Computed values

We ran r²SCAN+rVV10 on a Cl atom (bonded to W, and to Ru of the surface; one of 2 alike) of intact adsorbed WCl6 on bare, unpassivated (110) RuAl (areal coverage of 1.00 per square nanometer) (remark: at best metastable, as a reacted form is lower) and found that its internuclear distance of the chlorine-tungsten bond is 2.38 Å, its d(Cl–Ru_surf) is 2.40 Å and its z − z(top heavy atom of the adsorbate-free surface) is 2.5 Å. When a Cl atom (bonded to W, and to Al of the surface; one of 4 alike) of intact adsorbed WCl5 on bare, unpassivated (110) NiAl (areal coverage of 1.08 per square nanometer) is calculated with r²SCAN+rVV10, the internuclear distance of the chlorine-tungsten bond is 2.46 Å, the d(Cl–Al_surf) is 2.32 Å and the z − z(top heavy atom of the adsorbate-free surface) is 2.5 Å. When a Cl atom (in Cl3W; bonded to W, and to 2 Ru of the surface) of the adsorbed product of the step WCl4* → WCl3* + Cl* (earlier: WCl5 dissociates at its bond to Cl) on bare (0001)-oriented ruthenium surface (areal coverage of 0.99 per square nanometer) is calculated with r²SCAN+rVV10 (remark: the product may have lower forms), the internuclear distance of the chlorine-tungsten bond is 2.57 Å, the shortest adsorbate–surface Cl–Ru distance is 2.47 Å, the longest Cl–Ru(surf) bond length is 2.53 Å and the z − z(top heavy atom of the adsorbate-free surface) is 2.1 Å. We ran r²SCAN+rVV10 on a Cl atom (in Cl5W; bonded to W, and to Rh of the surface; one of 3 alike) of reacted WCl6 (split into Cl5W (on Rh) and Cl (on Rh)) on bare (111)-oriented rhodium surface (areal coverage of 1.01 per square nanometer) (remark: other products may be lower) and found that its internuclear distance of the chlorine-tungsten bond is 2.40 Å, its d(Cl–Rh_surf) is 2.37 Å and its z − z(top heavy atom of the adsorbate-free surface) is 2.5 Å. We ran r²SCAN+rVV10 on a Cl atom (bonded to W, and to Ir of the surface; one of 2 alike) of intact adsorbed WCl5 on Ir(111) with a quarter monolayer of O adsorbed at fcc hollows in a (2×2) pattern (areal coverage of 0.98 per square nanometer) (remark: a bond of the surface opens) and found that its internuclear distance of the chlorine-tungsten bond is 2.50 Å, its d(Cl–Ir_surf) is 2.39 Å and its z − z(top heavy atom of the adsorbate-free surface) is 1.2 Å.